Computed values

Crystal & Symmetry & Functional & Result \\
\hline
orthorhombic Bi$_{3}$RuO$_{7}$ & #20 & r2SCAN meta-GGA & energy separation to the next valence band of the same spin 0.00 eV \\
monoclinic Li$_{2}$TcO$_{3}$ & #15 & r2SCAN meta-GGA & energy separation to the next valence band of the same spin 0.00 eV \\
SrLaCoRuO6 & Pc & r2SCAN+U & energy separation to the next valence band of the same spin 0.00 eV \\
triclinic MgMnSiO$_{5}$ & #2 & r2SCAN+U & energy separation to the next valence band of the same spin 0.01 eV \\
monoclinic Na$_{5}$RuO$_{5}$ & #12 & r2SCAN meta-GGA & energy separation to the next valence band of the same spin 0.16 eV \\
PbCdMnCl6 & P-31c & r2SCAN+U+rVV10 & energy separation to the next valence band of the same spin 0.22 eV \\
monoclinic K$_{2}$Fe$_{2}$CrSe$_{4}$ & #12 & r2SCAN meta-GGA & energy separation to the next valence band of the same spin 0.07 eV \\
monoclinic Li$_{4}$BiMnO$_{6}$ & #5 & r2SCAN+U & energy separation to the next valence band of the same spin 1.60 eV \\
monoclinic Li$_{2}$Tl$_{2}$NpSe$_{4}$ & #12 & r2SCAN+rVV10 & energy separation to the next valence band of the same spin 0.00 eV \\
monoclinic Tl$_{2}$Cu(CO$_{3}$)$_{2}$ & #14 & r2SCAN meta-GGA & energy separation to the next valence band of the same spin 0.09 eV \\
tetragonal Mg$_{30}$NbVO$_{32}$ & #123 & r2SCAN+U & energy separation to the next valence band of the same spin 0.00 eV; magnitude of the VBM offset between spin channels 1.01 eV \\
Rb₂Ag₂USe₄ & C2/m & r2SCAN+rVV10 & energy separation to the next valence band of the same spin 0.33 eV \\
RbCoTiSe3 & P21/m & r2SCAN meta-GGA & energy separation to the next valence band of the same spin 0.13 eV \\
orthorhombic K$_{3}$CrO$_{4}$ & #42 & r2SCAN+U & energy separation to the next valence band of the same spin 2.29 eV \\
orthorhombic CsBaCoF$_{6}$ & #74 & r2SCAN+U & energy separation to the next valence band of the same spin 0.09 eV \\
Ca2InOsO6 & P21/c & r2SCAN meta-GGA & energy separation to the next valence band of the same spin 0.13 eV \\
rhombohedral Rb$_{3}$Y$_{3}$NpSe$_{8}$ & #166 & r2SCAN+rVV10 & energy separation to the next valence band of the same spin 0.02 eV \\
monoclinic CaAgCoF$_{6}$ & #9 & r2SCAN+U & energy separation to the next valence band of the same spin 0.01 eV \\
rhombohedral Ba$_{7}$Nb(BO$_{3}$)$_{6}$ & #148 & r2SCAN meta-GGA & energy separation to the next valence band of the same spin 2.61 eV; magnitude of the VBM offset between spin channels 2.62 eV \\
tetragonal K$_{2}$ReBr$_{5}$Cl & #107 & r2SCAN+rVV10 & energy separation to the next valence band of the same spin 0.20 eV \\
orthorhombic Eu$_{3}$RuO$_{7}$ & #63 & r2SCAN meta-GGA & energy separation to the next valence band of the same spin 0.00 eV \\
Li3Pb2USe6 & C2/m & r2SCAN+rVV10 & energy separation to the next valence band of the same spin 0.23 eV \\
tetragonal Zn$_{2}$MnO$_{4}$ & #95 & r2SCAN+U & energy separation to the next valence band of the same spin 0.00 eV \\
tetragonal MnO$_{2}$ & #84 & r2SCAN+U & energy separation to the next valence band of the same spin 0.08 eV \\
monoclinic ordered Rb$_{0.5}$K$_{0.5}$FeCl$_{4}$ & #12 & r2SCAN+U+rVV10 & energy separation to the next valence band of the same spin 0.01 eV \\
trigonal Rb$_{3}$HgNi$_{2}$F$_{9}$ & #164 & r2SCAN+U & energy separation to the next valence band of the same spin 0.00 eV \\
tetragonal C$_{8}$H$_{9}$F$_{8}$N$_{4}$NiP & #129 & r2SCAN+rVV10 & energy separation to the next valence band of the same spin 0.00 eV \\
orthorhombic Ca$_{2}$Cu$_{3}$O$_{5}$ & #65 & r2SCAN meta-GGA & energy separation to the next valence band of the same spin 0.20 eV \\
Mn4Si5O15 & P-1 & r2SCAN+U & energy separation to the next valence band of the same spin 0.00 eV \\
monoclinic Cu$_{2}$GeF$_{8}$ & #12 & r2SCAN+rVV10 & energy separation to the next valence band of the same spin 0.01 eV \\
RbTl₂RuF₈ & P2/m & r2SCAN meta-GGA & energy separation to the next valence band of the same spin 0.15 eV \\
Li2CeAgBi2 & P-3m1 & r2SCAN meta-GGA & energy separation to the next valence band of the same spin 0.04 eV \\